Crystal, Symmetry, Theory, Energy relative to the R32 structure [meV/atom]
rhombohedral Ag3CuSe2, R-3m, PET-OMAD-S (machine-learned potential), 164.6